Simulation summary

When InZn₄VO₇ [P6₃/mmc] is calculated with PBE+U, the volume is 12.5 Å³/atom. When SnSi2C3 [P63mc] is calculated with DFT (PBEsol), the lowest optical phonon at the zone centre (negative if imaginary) is 71.61 cm⁻¹, the mean electronic relative permittivity is 7.998, the long-wavelength refractive index (mean over directions) is 2.828 and the birefringence (extraordinary less ordinary index) is 0.110. When LaHg₂ [P6/mmm] ((0001) biaxial strain, ε = -2%) is calculated with r²SCAN+SOC, the density of states within about 0.2 eV of the Fermi level is 0.740 states/eV per atom and the mean Fermi velocity is 4.554 10⁵ m/s. We ran DFT (PBEsol) on manganese dioxide (MnO₂) [I4₁/amd] (remark: not the ground state) and found that its net magnetic moment is 1.00 μB/atom. When Sr₂TiSnO₆ [Fm3̄m] is calculated with DFT (PBEsol) (remark: doubtful), the mean electron effective mass is 3.01 m_e. When H₁₂CuSiN₂O₆ [P1̄] is calculated with rev-vdW-DF2, the net magnetic moment is 0.05 μB/atom. When Al₂PBi [R3̄m] (at the lattice parameters of Al₂PSb) is calculated with LDA (VWN)+SOC, the density of states at the Fermi level is 0.386 states/eV per atom and the mean Fermi velocity is 9.189 10⁵ m/s. We ran HSE06@PBE on Zr₂SnSiO₈ [I4̄m2] ((001) biaxial strain, ε = -1%) and found that its calculated smallest direct gap is 5.225 eV.